Simulation summary

With r2SCAN, we obtain for CaCo$_{2}$BP (I4mm) a partial DOS of Ca 3d states at E$_{F}$ per eV and Ca atom of 0.17, a partial DOS of Co 3d states at E$_{F}$ per eV and Co atom of 0.43, a partial DOS of B 2p states at E$_{F}$ per eV and B atom of 0.077 and a partial DOS of P 3p states at E$_{F}$ per eV and P atom of 0.26.

With r2SCAN, we obtain for Sc$_{3}$NiAl$_{2}$C (Fd$\bar{3}$m) a partial DOS of Sc 3d states at E$_{F}$ per eV and Sc atom of 0.49, a partial DOS of Ni 3d states at E$_{F}$ per eV and Ni atom of 0.34, a partial DOS of Al 3p states at E$_{F}$ per eV and Al atom of 0.22 and a partial DOS of C 2p states at E$_{F}$ per eV and C atom of 0.068.

Calculations on Nb$_{5}$Rh$_{4}$Zn (P4/mmm) with r2SCAN yield a partial DOS of Nb 4d states at E$_{F}$ per eV and Nb atom of 0.98, a partial DOS of Rh 4d states at E$_{F}$ per eV and Rh atom of 0.40 and a partial DOS of Zn 3d states at E$_{F}$ per eV and Zn atom of 0.021.

Calculations on Pd6GeSi2 (P-62m) with r2SCAN yield a partial DOS of Pd 4d states at E$_{F}$ per eV and Pd atom of 0.11, a partial DOS of Ge 4s states at E$_{F}$ per eV and Ge atom of 0.038, a partial DOS of Ge 4p states at E$_{F}$ per eV and Ge atom of 0.22 and a partial DOS of Si 3p states at E$_{F}$ per eV and Si atom of 0.26.

With r2SCAN+rVV10, we obtain for MnPdTe$_{4}$ (C2/m) a partial DOS of Mn 3d states at E$_{F}$ per eV and Mn atom of 0.28, a partial DOS of Pd 4d states at E$_{F}$ per eV and Pd atom of 0.24, a partial DOS of Te 5s states at E$_{F}$ per eV and Te atom of 0.019 and a partial DOS of Te 5p states at E$_{F}$ per eV and Te atom of 0.42.

Calculations on NdPtSi (I4$_{1}$md) with r2SCAN yield a partial DOS of Nd 5d states at E$_{F}$ per eV and Nd atom of 0.82, a partial DOS of Pt 5d states at E$_{F}$ per eV and Pt atom of 0.31 and a partial DOS of Si 3p states at E$_{F}$ per eV and Si atom of 0.65.

With r2SCAN, we obtain for HfTaMn$_{2}$Ir$_{2}$Al$_{2}$ (P$\bar{4}$m2) a partial DOS of Hf 5d states at E$_{F}$ per eV and Hf atom of 0.42, a partial DOS of Ta 5d states at E$_{F}$ per eV and Ta atom of 0.44, a partial DOS of Mn 3d states at E$_{F}$ per eV and Mn atom of 1.01, a partial DOS of Ir 5d states at E$_{F}$ per eV and Ir atom of 0.26 and a partial DOS of Al 3p states at E$_{F}$ per eV and Al atom of 0.11.

With r2SCAN, we obtain for Sc$_{4}$FeIr (C2/c) a partial DOS of Sc 3d states at E$_{F}$ per eV and Sc atom of 0.71, a partial DOS of Fe 3d states at E$_{F}$ per eV and Fe atom of 0.72 and a partial DOS of Ir 5d states at E$_{F}$ per eV and Ir atom of 0.24.